Task: estimate the rev-vdW-DF2 result for Ir(acac)(CO)2 adsorbed on Si-terminated IrSi(011) (axes b < a < c) (acac: acetylacetonate).
Answer: shortest Ir–Si bond length between adsorbate and surface 2.39 Å, minimum Ir-Ir bond length between adsorbate and surface 2.79 Å, shortest O–Si bond length between adsorbate and surface 1.72 Å, shortest C–Ir bond length between adsorbate and surface 1.95 Å, shortest C–Si bond length between adsorbate and surface 2.43 Å and length of the longest C-C bond within the adsorbed species 1.49 Å